Calculated properties

At the LAK level, rhombohedral Pb₃HgSe₄ (R3̄m) shows an average electron effective mass of 0.24 mₑ.
According to DFT (r2SCAN), pyrochlore indium disilicate (at 6 gigapascals) has an average electron effective mass of 0.31 mₑ.
At the rSCAN level, rhombohedral Zn₂SSe (R3m) shows an average electron effective mass of 0.17 mₑ.
According to DFT-PBE, tetragonal barium yttrium tantalate (Ba₂YTaO₆) (P4/mmm) (uniaxial strain ∥ [110]: -2%) has an average electron effective mass of 0.59 mₑ.
According to DFT-PBE, Ba2TiSnO6 (Amm2) (+2% uniaxial strain along [001], other dimensions held) has an average electron effective mass of 0.46 mₑ.
According to DFT-PBEsol, trigonal AuSbO₂ (P3m1) (remark: doubtful) has an average electron effective mass of 0.88 mₑ.
According to AM05, Ba3SnTi2O9 (P4/mmm) (at 8 GPa) has an average electron effective mass of 0.61 mₑ.
According to LAK, B1 strontium sulfide (uniaxial strain ∥ [001]: +3%) (remark: doubtful) has an average electron effective mass of 0.44 mₑ.